{"formula": "Mg diffusion along the Σ5 (001) twist grain boundary in fcc Cu", "xc": "r²SCAN", "remark": "this method missed its lab check", "excess energy of Mg on a substitutional site over the most favorable Mg configuration there [eV]": 0.00, "substitutional magnesium–copper vacancy pair energy relative to the most stable magnesium state there [eV]": 0.22, "ΔE of the Mg interstitial or interstitialcy vs. the most stable Mg configuration there [eV]": 0.56}